a free-standing (101) film of 8 cation layers cut from polar orthorhombic (Pca21) HfO2, polar axis c, 1×2 cell, with 3 × (OH⁻ added on the positive face and H⁺ added on the negative face) per 73 Å² cell
functional: one-shot HSE06 on r2SCAN+rVV10 orbitals and geometries
remark: not checked against measurements; includes the effect of the field from its faces' net charge; the bare film is only metastable
energy change from the bare film (per pair of charges put on the faces, taking up H2O, negative if favorable): -2.339 eV

interstitial Mo in amorphous CaMgSi2O6, charge +1, mean over cells' lowest sites
functional: r2SCAN meta-GGA
remark: this method missed its lab check; a learned potential made the glass
distance from Mo to its nearest atom: 2.01 Å

α-bismuth triselenide, Cl-on-Se substitution (Cl_Se), on the 6c site with 3 Bi neighbours at a mean 2.85 Å
functional: DD-RSH-CAM + a hydrogenic model with r2SCAN's band mass
remark: spin-orbit coupling matters here, and is left out; this method missed its lab check
transition level above valence band (+1/0): 0.75 eV
transition level below conduction band (+1/0): 0.00 eV

GaAlSb2 (P-4m2, tetragonal), Si at an interstitial site (Si_i), an ordered alloy
functional: r2SCAN+rVV10 with HSE06 band edges
remark: a lower state may be missing; spin-orbit coupling matters here, and is left out
transition level above valence band (+2/0): 0.65 eV
transition level below conduction band (+2/0): 0.44 eV
transition level above valence band (0/-1): 0.96 eV
transition level below conduction band (0/-1): 0.13 eV

gas-phase protolysis MoO2(acac)2 + CH3OH → MoO2(CH3O)(acac) + Hacac, Hacac: acetylacetone (enol), acac: acetylacetonate
functional: PBE0-D3(BJ)//ωB97X-D3(BJ)
remark: the same calculation in ωB97M-V missed its lab check on activation energies; the saddle lies below the separated products
activation enthalpy at 298 K (from separated reactants, singlet path): -19.0 kJ/mol

reactant complex for protolysis of Cu(acac)2 by HN(CH3)2 in the gas phase, releasing Hacac and leaving Cu(N(CH3)2)(acac), doublet; Hacac: acetylacetone (enol), acac: acetylacetonate
functional: ωB97M-V//ωB97X-D3(BJ)
remark: not checked against measurements
enthalpy at 298 K relative to the separated reactants: -54.4 kJ/mol

2×1-reconstructed (100) face of silicon with one hydrogen atom chemisorbed on every dimer atom, band of the skeletal bend at Mo bonded to three N and Si (mixed with the skeletal bend at C bonded to three C and N; the higher in wavenumber of 2 such; 2 modes per cell) at the reacting site after the step Si-H* + Mo(NtBu)2(NMe2)2 → Si-Mo(NtBu)2(NMe2)* + HNMe2, 1.2 nm² cell
functional: r2SCAN+rVV10
remark: not checked against measurements; the product may have lower forms
infrared intensity (per cell, field normal to the surface): 0.4 km/mol

Si vacancy defect near the (001) Si/HfSiO4 interface, 4.6 Å into the Si from interface 1, the upper (001) face of Si against HfSiO4, at a site bonded to 4 Si, Fermi level at the VBM of Si, against Si
functional: HSE06 hybrid DFT
remark: one site in one model; a nearby site is lower; a lower state of another sort isn't counted; not checked against measurements
formation energy (charge +2): 3.42 eV
formation energy (charge 0): 3.27 eV
formation energy (charge -2): 5.12 eV

amorphous In-Zn oxide (In:Zn = 2:1), metal atom (of those within 4 Å) whose 1s level changes most at interstitial H (charge +1)
functional: LAK ΔSCF on r2SCAN geometries
remark: not checked against measurements; a learned potential made the glass; without the cell's charged background, about 0.2 eV higher per unit of positive charge; some sites aren't minima in HSE06; some sites include a lasting rearrangement of the glass
core-level Zn 2p binding-energy shift (relative to its element's mean in the defect-free film, mean over 14 sites where that is Zn): 0.38 eV
core-level Zn 2p binding-energy shift (relative to its element's mean in the defect-free film, lowest of 14 sites where that is Zn): -0.04 eV
core-level Zn 2p binding-energy shift (relative to its element's mean in the defect-free film, highest of 14 sites where that is Zn): 0.76 eV
core-level Zn 2p binding-energy shift (relative to its element's mean in the defect-free film, mean over the 9 sites where it's bonded to 4 O): 0.41 eV
core-level Zn 2p binding-energy shift (relative to its element's mean in the defect-free film, mean over the 4 sites where it's bonded to 5 O): 0.21 eV

SiH2Cl2 adsorbed on Si-terminated Mo3Si(110) precovered with 8.9 Si per nm², 1.35 nm² cell
functional: RPBE//rev-vdW-DF2
remark: the same calculation in rev-vdW-DF2 missed its lab check on clean surfaces
adsorption energy (negative if bound): 0.22 eV

monoclinic zirconium oxide (P21/c, monoclinic), O-Ge pair (O_i–Ge_Zr), charge +1, spin 1/2, about C1 symmetry, nucleus: Zr with 8 O at 2.07 to 2.83 Å, 2.21 Å from the atom with the most spin
functional: DD-PBE0 on HSE06 geometries
remark: the isotropic part is numerically unsure by about 3 MHz; the isotropic part lacks core polarization
isotropic ⁹¹Zr hyperfine coupling a: -0.82 MHz

β-Si3N4(0001) functionalized with 6.0 NH2 and 6.0 NH per square nanometer, reaction N-H* + ZnMe2 → N-ZnMe* + CH4 (first ligand exchange), 1.50 nm² cell
functional: r2SCAN+rVV10
highest occupied level of the slab (before the step, relative to vacuum): -4.24 eV
lowest unoccupied level of the slab (before the step, relative to vacuum): -0.55 eV
change in the cell's outward dipole (at the transition state, from the surface before the step): -0.49 e Å

decomposition of SiH3N(CH3)2* to N(CH3)2* + SiH3* on Si-terminated CoSi2(111) with an overlayer of 16.1 Si atoms nm⁻², 1.12 nm² cell
functional: RPBE//rev-vdW-DF2
energy of the transition state relative to the gas-phase reactant: 0.74 eV

Ti5Si3 (P63/mcm), Cr migration by the interstitial mechanism
functional: RPBE on r2SCAN geometries
magnetic moment of Cr (in the lowest state): 1.62 μB

rutile titania, Cr-on-Ti substitution (Cr_Ti), charge +1, spin 1/2, about C1 symmetry, nucleus: O with 1 Cr at 1.62 Å and 2 Ti at 2.22 Å, 1.62 Å from the atom with the most spin
functional: DD-PBE0 on HSE06 geometries
isotropic ¹⁷O hyperfine coupling a: 7.74 MHz
axial ¹⁷O hyperfine coupling b (A∥ = a + 2b): 4.99 MHz
quadrupole coupling eQVzz/h of ¹⁷O: -1.14 MHz
net spin on the atom (in its Voronoi cell): -0.099 electrons

surface reaction CH2CH2I_ads → C2H4_ads + I_ads on single-crystal Pt(111)
functional: harmonic transition-state theory on rev-vdW-DF2
remark: this method missed its lab check on barriers
log10 of the forward rate constant in s⁻¹ (200 °C): 12.7
log10 of the forward rate constant in s⁻¹ (300 °C): 12.8
log10 of the forward rate constant in s⁻¹ (400 °C): 12.9
log10 of the backward rate constant in s⁻¹ (300 °C, per site at unit coverages): 0.5